DFT results

GaYCO (R3̄m) by SOGGA -> average volume per atom 13.3 Å³ per atom
ordered Ba₀.₅Ca₀.₅Te (R3m) by PBEsol+D3(BJ) -> average volume per atom 34.5 Å³ per atom
Al₃Rh (P6₃/mmc) by HSE06 hybrid DFT -> average volume per atom 15.1 Å³ per atom
CuLaCa₂ (P4mm) by DFT-LDA -> average volume per atom 28.8 Å³ per atom
HgCu₂SiSeTe₃ (Cm) by HSE06 hybrid DFT -> average volume per atom 26.8 Å³ per atom
ordered Zr₀.₇₅Ti₀.₂₅O₂ (P4̄3m), -0.8% equibiaxial strain in (001) by r2SCAN meta-GGA -> average volume per atom 10.8 Å³ per atom
SnGe (P-3m1), at 1 GPa by r2SCAN meta-GGA -> average volume per atom 28.5 Å³ per atom
ScAlN2 (R-3m) by SCAN+rVV10 -> average volume per atom 9.8 Å³ per atom
YNaSSe (R3m) by PET-OMAD-S+D3(BJ) (machine-learned potential) -> average volume per atom 22.4 Å³ per atom
RuIr (Pmma) by DFT (PBEsol) -> average volume per atom 13.7 Å³ per atom
KCsSe (F4̄3m) by PET-OMat-S+D3(BJ) (machine-learned potential) -> average volume per atom 43.6 Å³ per atom
Ba5Se4Te (Immm) by HSE06 hybrid DFT -> average volume per atom 37.9 Å³ per atom